crystal	space group	system	method	remark	result
reaction Ti(N(CH3)2)2Cl2* + SiH3* → Ti(N(CH3)2)2Cl* + SiH3Cl* on Si/Ti-terminated Ti5Si3(0001)	-	-	optB88-vdW//rev-vdW-DF2	the same calculation in rev-vdW-DF2 missed its lab check; the program warned about an electronic state; the barrier may be too low, as DFT didn't follow the whole path; the barrier may be far too high, as the path may not begin at the reactant's lowest pose	activation barrier from the separately adsorbed reactants 0.97 eV
alpha-Al2O3	R-3c	C on O's site, net spin 1 μB at charge -1 and 0 μB at charge -2, in a metastable form at charge -1	HSE06	-	mass-weighted displacement ΔQ between the charge states (-1/-2) 1.56 amu^½ Å; largest displacement of an atom between the charge states (-1/-2) 0.12 Å
2H-stacked MoSe2 (P63/mmc) in which antimony substitutes for 1% of the selenium atoms (impurity density 3.2×10²⁰ cm⁻³)	-	bulk layered crystal, periodic array of neutral dopants, at the undoped r2SCAN+rVV10 lattice, no spin-orbit coupling	TASK on r2SCAN+rVV10 geometries	the same calculation in HSE06 missed its lab check	calculated change in the band gap (undoped host with as many holes in jellium) 0.003 eV; optical effective mass (undoped host with as many holes in jellium) 0.911 m_e; unscreened plasma energy (undoped host with as many holes in jellium) 0.699 eV
amorphous InZnO_x (In/Zn = 1/1)	-	Zn atom (bonded to 4 O; 3.33 Å from the defect) at an O vacancy with one H 4.1 Å away (charge -1; as H on metal; the missing O was bonded to 2 In and 2 Zn; the metals nearest to the vacant site are Zn at 1.6 Å, In at 1.8 Å, In at 2.5 Å, In at 3.1 Å and Zn at 3.3 Å)	HSE06 on r2SCAN geometries	such values missed their lab check; a learned potential made the glass; metals trap two of the electrons, and in HSE06 such forms are almost never as stable as charge +1	quadrupole coupling C_Q of ⁶⁷Zn 16.5 MHz
the reaction Al(CH3)3* + RuF5* → Al(CH3)3F* + RuF4* on Al/Ru-terminated RuAl(110)	-	-	rev-vdW-DF2	this method puts whole depositions too far uphill; a bond is so stretched that an adsorbate may be little more than its pieces	reaction energy (each species adsorbed separately) -0.89 eV
AlN (aluminum nitride)	-	B–vacancy complex (B_Al–V_N), charge 0, Cs symmetry	HSE06 at r2SCAN's lattice	-	mean distance from B to 3 N neighbours (for the defect's B) 1.616 Å
alpha-cristobalite SiO2 (101) surface carrying 4.9 × 10¹⁴ single silanols/cm²	-	band of the symmetric C-H stretch of CH3 bonded to Si (3 modes per cell) at the reacting site before the step O-SiMe3* + BCl3 → O-BCl2* + SiMe3Cl (earlier: SiMe3(NMe2) binds at O-H and loses NMe2 as HNMe2), 1.6 nm² cell	r2SCAN+rVV10	-	mean length of the stretching bonds 1.095 Å; Cartesian force constant between the bond's two atoms (along the bond) 30.0 eV/Å²
pristine Ta(110)	-	ordered monolayer of the amine C10H6F17N (R-NH2 → RNH2*, R = 1H,1H,2H,2H-perfluorodecyl), 3.72 molecules per nm², 2 per cell	r2SCAN+rVV10 on rev-vdW-DF2 geometries	this kind of calculation missed its lab check; such changes were mostly too negative	change in work function on coating -1.41 eV
amorphous InZnO_x (In/Zn = 1/3)	-	Zn atom (bonded to 4 O and 1 H; to 4 O without the defect; 1.88 Å from the defect) at an O vacancy with one H 3.9 Å away (charge -1; as H on metal; the missing O was bonded to 1 In and 3 Zn; the metals nearest to the vacant site are Zn at 1.5 Å, Zn at 1.7 Å, Zn at 1.8 Å, Zn at 2.6 Å and Zn at 2.9 Å)	r2SCAN	not checked against measurements; a learned potential made the glass; metals trap two of the electrons, and in HSE06 such forms are almost never as stable as charge +1; without the cell's charged background, about 0.2 eV higher per unit of positive charge; with the core hole its sign may differ	initial-state Zn 1s binding-energy shift (relative to its element's mean in the defect-free film) 0.14 eV; initial-state Zn 1s binding-energy shift (relative to the same atom without the defect) -0.03 eV
otherwise adsorbate-free InN(10-10) surface	-	reaction NH2* → NH* + H* (decomposition of an adsorbed fragment; the group's H moves to a surface N atom that is three or more bonds from its site, and its N atom bonds to a surface In atom that is two bonds from its site) at two bonded surface atoms (In-NH2 and N-H), 1.61 nm² cell	transition-state theory on HSE06-D3(BJ)//r2SCAN+rVV10	r2SCAN+rVV10 missed its lab check on barriers; the surface rearranged as it relaxed	log10 of the rate constant of crossing the barrier in s⁻¹ (400 °C) 2.9; log10 of the rate constant of crossing the barrier in s⁻¹ (550 °C) 4.7; log10 of the rate constant of crossing the barrier in s⁻¹ (700 °C) 5.9
amorphous InGaZnO4 surface carrying 6.9 × 10¹⁴ OH/cm²	-	band of the Ga-O stretch of OH bonded to Ga and In (one mode per cell) at the reacting site after the step O-SiH2(NHtBu)* + H2O → O-SiH2(OH)* + tBuNH2 (earlier: SiH2(NHtBu)2 binds at O-H and loses NHtBu as tBuNH2), 1.2 nm² cell	PBEsol	one small patch, and a learned potential made the glass; the product may have lower forms	mean length of the stretching bonds 1.893 Å
vapor-phase reaction of the amidinate Rh(Me-amd)(CO)2 with CH3OH yielding RhH(Me-amd)(CH3O)(CO)2	-	Me-amd: N,N'-dimethylacetamidinate	PW6B95-D3(BJ)//ωB97X-D3(BJ)	the same calculation in ωB97M-V missed its lab check on activation energies	activation enthalpy at 298 K (from separated reactants, singlet path) 179.7 kJ/mol
gaseous ScPhCl	-	name: chloro(phenyl)scandium	ωB97M-V//ωB97X-D3(BJ)	not checked against measurements; spin-contaminated	adiabatic electron affinity (the anion is rearranged) 1.06 eV
one Co adatom on graphene stretched biaxially by 1.5%	-	-	r2SCAN+rVV10	this method missed its lab check on metal adatoms; functionals disagree on its spin	adsorption energy from the free atom (negative if bound) -0.919 eV
α-arsenic telluride	-	Nb dopant on an As site, on the 4i site with 6 Te neighbours at a mean 2.87 Å	r2SCAN+rVV10 with HSE06 band edges	a further charge may be stable; this method missed its lab check	highest stable charge 2 e
the reaction SiHCl3* → SiHCl2* + Cl* on Si-terminated TaSi2(10-12) precovered with 7.9 CH3 per nm²	-	1.53 nm² cell	harmonic transition-state theory on r2SCAN+rVV10//rev-vdW-DF2	the same calculation in rev-vdW-DF2 missed its lab check on clean surfaces' barriers; the surface itself rearranges; the layer rearranges into a higher form than its reference, and a lower one may exist; an adsorbed state may be short-lived; the layer has a lower arrangement that the search missed; the barrier may be too high, as the path starts above the reactants' lowest state; the barrier may be too low, as DFT didn't follow the whole path	log10 of the backward rate constant in s⁻¹ (300 °C, per site at unit coverages) -6.6
Co35W65 in amorphous form	-	melt-quenched, begun with parallel moments	PBEsol	not fully relaxed; a learned potential made the glass	typical distance from Co to the nearest Co 2.39 Å; typical distance from Co to the nearest W 2.42 Å; typical distance from W to the nearest W 2.61 Å
oxygen interstitial close to the amorphous HfO2/amorphous In2O3 interface	-	1.0 Å into the amorphous In2O3 from interface 1, bonded to 1 Hf + 2 In at charge +2, bonded to 2 Hf + 2 In at charge -2	r2SCAN	one site in one model; a metastable level in HSE06; the glass itself may hold the carrier; the defect moves or rebonds away from this site; not converged with the cell's size; the same calculation in HSE06 missed its lab check	transition level above valence band of amorphous In2O3 (+2/+1) 0.78 eV; transition level above valence band of amorphous In2O3 (+1/0) 0.10 eV
5-atom Fe cluster on the β-Si3N4(10-10) surface with NH2 and NH groups at 4.5 and 4.5 per nm², respectively	-	lowest flat-lying form	r2SCAN+rVV10	may include a change of the surface itself; the flat form isn't level	shortest Fe-Fe distance within the cluster 2.23 Å; shortest distance to a surface N atom 2.09 Å; net Bader charge on the cluster 0.10 e; net Hirshfeld spin moment on the cluster 15.9 μB; adhesion energy against the free cluster frozen in this shape (positive if bound) 3.08 eV
monoclinic zirconia	-	Ti–O complex (Ti_Zr–O_i), charge -1, spin 1/2, about C1 symmetry, nucleus: Zr with 7 O at 2.06 to 2.28 Å, 3.2 Å from the atom with the most spin	DD-PBE0 on HSE06 geometries	this charge is never the stable one; the isotropic part lacks core polarization	axial ⁹¹Zr hyperfine coupling b (A∥ = a + 2b) 0.23 MHz
the reaction SiCl* → Cl* + Si* on Ni-terminated δ-Ni2Si(100) (axes b < a < c) precovered with 15.3 Si per nm²	-	1.05 nm² cell	optB88-vdW//rev-vdW-DF2	the same calculation in rev-vdW-DF2 missed its lab check on clean surfaces' barriers; the barrier may be too high, as the path starts above the reactants' lowest state	reverse activation barrier from the separately adsorbed products 0.93 eV
N dangling bond bonded to three Ga, close to the interface of SiO2 on polar Al0.25Ga0.75N faces	-	0.9 Å into the Al0.25Ga0.75N from interface 2, the N face, (000-1), of Al0.25Ga0.75N against SiO2, total charge 0, reaction: N-H + H′2 → N-H′ + HH′	r2SCAN + harmonic transition-state theory	one path at one site in one model; only H's modes are counted; no tunnelling; not checked against measurements	kinetic isotope effect on the forward rate, hydrogen over deuterium (at 125 °C) 2.3; kinetic isotope effect on the forward rate, hydrogen over deuterium (at 400 °C) 2.3; kinetic isotope effect on the reverse rate, hydrogen over deuterium (at 125 °C) 2.3; kinetic isotope effect on the reverse rate, hydrogen over deuterium (at 400 °C) 2.3
beta-gallium oxide	C2/m	Fe–Zn complex (Fe_Ga–Zn_Ga), charge -1, spin 5/2, on the Ga site with 4 O at a mean 1.84 Å and the Ga site with 6 O at a mean 2.00 Å, about C1 symmetry, nucleus: Zn with 4 O at 1.92 to 1.96 Å, part of the defect, 3.27 Å from the atom with the most spin	HSE06	the isotropic part lacks core polarization	isotropic ⁶⁷Zn hyperfine coupling a 0.91 MHz; axial ⁶⁷Zn hyperfine coupling b (A∥ = a + 2b) 0.25 MHz
SiH2(NEt2)2 adsorbed on bare wurtzite ZnO(10-10)	-	coverage 0.54 per nm², intact	r2SCAN+rVV10	not checked against measurements; partly dissociated, with a bond stretched by over 18%	adsorption energy (negative if bound) -3.05 eV